{"compound": "rhombohedral perovskite LAO", "expt.": "band gap = 5.6 eV (perovskite)", "method": "r2SCAN meta-GGA", "calculated band gap [eV]": 4.57}
{"compound": "LiBi", "space_group": "P4/mmm", "method": "revPBE", "density of states within about 0.2 eV of the Fermi level [states/eV per atom]": 0.347, "mean Fermi velocity [10⁵ m/s]": 12.38, "Drude plasma energy (mean over directions) [eV]": 8.157, "Drude plasma energy (in the basal plane) [eV]": 9.122, "Drude plasma energy (along c) [eV]": 5.761, "resistivity times mean free path, ρλ (mean over directions) [10⁻¹⁶ Ω m²]": 10.25}
{"compound": "Zr2TiGeO8", "space_group": "Cm", "system": "(010) plane strained biaxially by -3.6%", "method": "DFT-LDA", "remark": "doubtful", "hole mass (harmonic mean over directions) [m_e]": 2.984}
{"compound": "tungsten(VI) oxide", "space_group": "Pm-3m", "system": "uniaxial strain ∥ [110]: -3%", "method": "vdW-DF-C09", "remark": "without LO-TO splitting", "top optical phonon [cm-1]": 648}